Computed values

a single Si atom adsorbed on Cu(110) was studied in r²SCAN+rVV10, where its place-exchange energy with a surface atom equals 0.051 eV.
Within r²SCAN+rVV10, a single Al adatom on Au(100) is found to have a place-exchange energy with a surface atom of 0.100 eV.
Within GGA-PBEsol, a single Co atom adsorbed on Ir(110) is found to have a place-exchange energy with a surface atom of 0.391 eV.